When a surface Si atom (bonded to 3 N, and to P of the adsorbate; 0.1 Å below the adsorbate-free surface's top heavy atom) beside reacted PH3 (split into PH2 (on Si) and H (on N)) on pristine (0001) facet of β-phase Si$_3$N$_4$ (surface coverage 0.67 nm⁻²) is calculated with r2SCAN+rVV10 (remark: the surface is metastable, as it has a lower form; other products may be lower), the shortest Si–N bond length is 1.64 angstrom, the maximum Si–N bond length is 1.84 angstrom and the Si–P(ads) bond length is 2.27 angstrom.